Simulation summary

When AgAu2Zn in P4/mmm is calculated with PBEsol, the V/N is 16.0 Å³ per atom.